First-principles data

vanadium aluminum germanide (V2Al5Ge5) (Cmcm) by PBE => magnetic moment 0.00 μB/atom
Mg2O5Sb2 (P-3m1) by LDA => electron effective mass 0.36 m_e